Computed values

| Crystal | Case | Method | Remark | Result |
|---|---|---|---|---|
| Gd-substituted AlN in the layered hexagonal phase, kept flat, with Gd at 8.33% cation-site occupancy | clamped to the wurtzite phase's (0001) plane at +2% biaxial strain, one quasi-random Al44Gd4N48 cell | HSE06 on r²SCAN+rVV10 geometries | this method missed its lab check; 4f levels left out | theoretical band gap (counting any defect levels) 3.60 eV |
| (Ga + W)-doped rutile TiO2 (8-f.u. cell, Ti sites substituted with 2 Ga and 1 W) | lowest arrangement found, stress-free, space group C2 | PBEsol | not checked against measurements | theoretical band gap 1.94 eV |
| Hf0.5Zr0.5O2:Lu (Pca2₁, 6.25% cation-site substitution, 1.56% of O sites vacant for charge balance) | stress-free, one quasi-random Hf15Zr15Lu2O63 cell, uniform polarization reversal with the polar and spacer layers swapping roles | HSE06 on r²SCAN+rVV10 geometries | - | theoretical band gap (at the transition state) 5.29 eV |
| Al-doped antipolar orthorhombic Pbca HfO2 with 12.5% Al on the cation sites and 3.12% charge-compensating O vacancies on the O sites | stress-free, one quasi-random Hf28Al4O62 cell | r²SCAN | not checked against measurements | theoretical band gap (counting any defect levels) 4.46 eV |
| Sc-substituted m-phase Hf0.25Zr0.75O2 (P21/c) with a Sc cation fraction of 6.25% and a compensating O-vacancy fraction of 1.56% | stress-free, one quasi-random Zr23Hf7Sc2O63 cell | HSE06 | not checked against measurements | theoretical band gap (counting any defect levels) 5.15 eV |
| GaN (wurtzite), Y content 16.7% of cation sites | (0001) film at +3% biaxial strain, one quasi-random Ga40Y8N48 cell, uniform polarization reversal through the layered hexagonal structure | HSE06 on r²SCAN+rVV10 geometries | - | theoretical band gap (at the transition state) 2.45 eV |
| monoclinic (P21/c) ZrO2 with Sc on 3.12% of the cation sites and Ta on 3.12% of the cation sites | stress-free, one quasi-random Zr30ScTaO64 cell | HSE06 on r²SCAN+rVV10 geometries | not checked against measurements | theoretical band gap (counting any defect levels) 5.10 eV |
| ZrO2:Y (Pca2₁, 12.5% cation-site substitution, 3.12% of O sites vacant for charge balance) | (001) film at +2% biaxial strain, one quasi-random Zr28Y4O62 cell | PBEsol | not checked against measurements; a more distorted form of the stress-free polar phase is lower | theoretical band gap (counting any defect levels) 3.43 eV |
| Pca21-phase Hf0.5Zr0.5O2 doped with 12.5% Al and 6.25% Ce (cation-site basis) and containing 3.12% compensating O vacancies (O-site basis) | stress-free, one quasi-random Hf13Zr13Al4Ce2O62 cell, lowest unconstrained path found for polarization reversal in 32 formula units | HSE06 on r²SCAN+rVV10 geometries | - | theoretical band gap (at the transition state) 3.25 eV |
| tetragonal (P42/nmc) Hf0.5Zr0.5O2 with Mo on 12.5% of the cation sites and compensating vacancies on 6.25% of the cation sites | stress-free, one quasi-random Zr14Hf12Mo4O64 cell | PBEsol | not checked against measurements; the tetragonal cell is distorted, and is tetragonal only on average | theoretical band gap (counting any defect levels) 2.14 eV |
| AlN in the NaCl (B1) structure containing 16.7% calcium and 8.33% vanadium on the metal sites | stress-free, one quasi-random Al36Ca8V4N48 cell | PBEsol | the same calculation in HSE06 missed its lab check | theoretical band gap (counting any defect levels) 0.88 eV |
| hexagonal layered GaN with the atomic layers fixed flat | clamped to the wurtzite phase's (0001) plane at -1% biaxial strain | HSE06 on r²SCAN+rVV10 geometries | this method missed its lab check | theoretical band gap 3.55 eV |
| polar orthorhombic (Pca21) HfO2 with Te on 12.5% of the cation sites | stress-free, one quasi-random Hf28Te4O64 cell, uniform polarization reversal with oxygen crossing the cation planes, through Pbcm | HSE06 on r²SCAN+rVV10 geometries | - | theoretical band gap (at the transition state) 4.50 eV |
| Hf0.5Zr0.5O2:Gd (Pca2₁, 6.25% cation-site substitution, 1.56% of O sites vacant for charge balance) | (001) film at +1% biaxial strain, one quasi-random Hf15Zr15Gd2O63 cell, lowest unconstrained path found for polarization reversal in 32 formula units | HSE06 on r²SCAN+rVV10 geometries | the saddle is unconfirmed; 4f levels left out | theoretical band gap (at the transition state) 5.11 eV |
| Al-doped wurtzite Zn0.67Mg0.33O with Al on 4.17% of cation sites and charge-compensating vacancies on 2.08% of cation sites | stress-free, one quasi-random Zn29Mg16Al2O48 cell | r²SCAN | the same calculation in HSE06 missed its lab check | theoretical band gap (counting any defect levels) 1.66 eV |
| anatase TiO2 with 3 Hf for Ti in 8 formula units | one quasi-random cell, stress-free, space group P2 | DD-PBE0 on r²SCAN+rVV10 geometries | not checked against measurements | theoretical band gap 3.90 eV |
| 4-formula-unit SrTiO3 perovskite supercell with 1 Cd substituted for Sr | stress-free, space group Amm2 | LDA | not checked against measurements | theoretical band gap 2.09 eV |
| TiO2 in the anatase structure | (101) film at -2% biaxial strain, space group C2/m | G0W0@PBEsol on r²SCAN+rVV10 geometries | not checked against measurements | theoretical band gap 3.91 eV |
| Gd-substituted Ga0.75Sc0.25N in the layered hexagonal phase, kept flat, with Gd at 4.17% cation-site occupancy | stress-free, one quasi-random Ga34Sc12Gd2N48 cell | HSE06 on r²SCAN+rVV10 geometries | this method missed its lab check; 4f levels left out | theoretical band gap (counting any defect levels) 2.59 eV |
| 4-formula-unit SrTiO3 perovskite supercell with 1 Hf substituted for Ti | (110) film at -2% biaxial strain, space group P1 | LDA | not checked against measurements; for one orientation of the dopants | theoretical band gap 2.25 eV |
| rock-salt-structured MgO with Mg-site Be substitution (4 in 16 f.u.) | one quasi-random cell, (001) film at 0% biaxial strain, space group P1 | HSE06 on r²SCAN+rVV10 geometries | not checked against measurements | theoretical band gap 6.49 eV |
| t-HfO2:Al (P42/nmc) with 6.25% Al on the cation sublattice and 1.56% charge-compensating V_O on the O sublattice | clamped to the polar phase's (001) plane at +3% biaxial strain, in its own lowest orientation, one quasi-random Hf30Al2O63 cell | HSE06 on r²SCAN+rVV10 geometries | not checked against measurements; the tetragonal cell is distorted, and is tetragonal only on average | theoretical band gap (counting any defect levels) 5.80 eV |
| antipolar Pbca polymorph of Hf0.5Zr0.5O2 co-substituted with aluminum (6.25% of metal sites) and yttrium (6.25% of metal sites) and compensated by oxygen vacancies (3.12% of oxygen sites) | stress-free, one quasi-random Hf14Zr14Al2Y2O62 cell | HSE06 on r²SCAN+rVV10 geometries | not checked against measurements | theoretical band gap (counting any defect levels) 5.42 eV |
| antipolar orthorhombic (Pbca) Hf0.5Zr0.5O2 with Zn on 3.12% of the cation sites and compensating vacancies on 1.56% of the O sites | stress-free, one quasi-random Zr16Hf15ZnO63 cell | LDA | not checked against measurements | theoretical band gap (counting any defect levels) 3.64 eV |
| Ga-doped antipolar orthorhombic Pbca Hf0.5Zr0.5O2 with 18.8% Ga on the cation sites and 4.69% charge-compensating O vacancies on the O sites | stress-free, one quasi-random Hf13Zr13Ga6O61 cell | r²SCAN | not checked against measurements | theoretical band gap (counting any defect levels) 4.11 eV |
| wurtzite ZnO with Hf on 4.17% of the cation sites and compensating vacancies on 4.17% of the cation sites | stress-free, one quasi-random Zn44Hf2O48 cell | HSE06 | this method missed its lab check | theoretical band gap (counting any defect levels) 2.22 eV |
| tetragonal (P42/nmc) ZrO2 with S on 3.12% of the anion sites | stress-free, Zr32O62S2 cell | HSE06 | not checked against measurements; the tetragonal cell is distorted, and is tetragonal only on average | theoretical band gap (counting any defect levels) 4.10 eV |
| orthorhombic Pca2₁ HfO2 | (011) film at +3% biaxial strain, lowest unconstrained path found for polarization reversal in 32 formula units | HSE06 on r²SCAN+rVV10 geometries | - | theoretical band gap (at the transition state) 6.01 eV |
| anatase TiO2 supercell of 8 formula units with 4 Ti replaced by Ga and 2 O vacancies | lowest arrangement found, stress-free, space group P1 | PBEsol | not checked against measurements; the anatase cell is probably only metastable; the anatase cell is partly reconstructed | theoretical band gap 2.89 eV |
| rock-salt MgO with 1 Ba for Mg in 16 formula units | stress-free, space group Im-3m | DD-PBE0 on r²SCAN+rVV10 geometries | not checked against measurements | theoretical band gap 6.83 eV |
| Mg-substituted m-phase Hf0.5Zr0.5O2 (P21/c) with a Mg cation fraction of 6.25% and a compensating O-vacancy fraction of 3.12% | stress-free, one quasi-random Hf15Zr15Mg2O62 cell | r²SCAN | not checked against measurements | theoretical band gap (counting any defect levels) 4.15 eV |
| ZrO2:Yb (Pca2₁, 18.8% cation-site substitution, 4.69% of O sites vacant for charge balance) | stress-free, one quasi-random Zr26Yb6O61 cell | HSE06 | not checked against measurements; the polar phase is strongly distorted; 4f levels left out | theoretical band gap (counting any defect levels) 5.20 eV |